DFT results

LDA gives the neutral point defect V_Ba in BaFe2Se3 [Cmcm] (24-atom cell) (remark: doubtful: the result may have an error that comes from the set-up or the analysis) a mean outward NN displacement Δr around the defect of 0.021 Å.
r²SCAN gives the point defect Al_Ru in LaO6RuSc2 [R3] (1 in 4) (remark: doubtful: it includes the strain energy of another functional's geometry) a substitution energy E_sub of -6.50 eV.
GGA-PBE predicts that the neutral point defect S_Nb in MoNbS4 [P-6m2] (24-atom cell, from the pure elements) (remark: doubtful: it includes the strain energy of another functional's geometry) has an E_form of 4.96 eV.
PET-OMAD-S (machine-learned potential) gives B2NP [R3m] a formation enthalpy of -0.38 eV per atom.
SevenNet-l3i5 (machine-learned potential) predicts that a neutral N vacancy (next to 4 In and 2 Y) in Y2InN3 [I4/mmm] (30-atom cell, from the pure elements) has an E_form of 0.37 eV.
GGA-PBEsol gives PtSiZr(110) [F-43m] (10.7 Å film) an E_vac − E_VBM of 3.90 eV.
PET-MAD-S 1.6 (machine-learned potential) predicts that AlAs3Ga2In3N3 [P3m1] has a bulk modulus B0 of 89 GPa.
GGA-PBEsol predicts that BiFeV [F-43m] has a longitudinal wave velocity of the polycrystalline aggregate of 4.321 km/s, a transverse acoustic velocity vT in polycrystalline form of 1.664 km/s and a ΘD (elastic) of 219.6 K.
GGA-PBEsol predicts that the (11-20) surface of InBP2 [R3m] (5.4 Å film) has an average nearest-neighbor distance of 2.071 Å, a slab thickness between the outermost nuclei of 4.336 Å and a min. internuclear distance of 1.902 Å.
GGA-PBEsol predicts that the neutral point defect Ti_Ir in IrSi2Ti [P21/m] (32-atom cell, from the pure elements) has an E_form of 0.77 eV.
rev-vdW-DF2 gives a (100) film of AgIn (about 7 Å thick (on the ordered crystal's own axes), with Al for the outermost In) a WF of 4.52 eV.
GGA-PBE gives KNa3Ga6 [I4mm] an electronic density of states near the Fermi level (within about 0.4 eV) of 0.139 states/eV per atom.
GGA-PBEsol gives Ru substituting for Co in CoNiSi4 [Pmmn] (1 in 4) a substitution energy E_sub of 0.82 eV.
PBE0@PBE gives HfSe4Zr [C2/m] (remark: doubtful: the step to a band edge, which was taken from another method's bands, may not hold here) a computed smallest valence-to-conduction band gap at the same k-point of 1.586 eV.
SevenNet-0 (machine-learned potential) gives AlMg [R-3m] a volume per atom of 19.4 Å³ per atom.
rev-vdW-DF2 predicts that a sheet of WMoO6 [Pmn21] (2 layers) has an electron affinity χ of 7.81 eV.